DFT results

At the HSE06 level, the lithium interstitial next to a silver atom occupying a zinc lattice site in wurtzite zinc(II) oxide (P6₃mc) (charge +1, spin 1/2, about Cs symmetry, nucleus: Zn with 4 O at 1.94 to 2.03 Å, 2.79 Å from the atom with the most spin) (remark: the isotropic part lacks core polarization) shows a principal ⁶⁷Zn hyperfine value (smallest in size) of -8.46 MHz, a principal ⁶⁷Zn hyperfine value (middle in size) of -10.1 MHz and a principal ⁶⁷Zn hyperfine value (largest in size) of -12.9 MHz.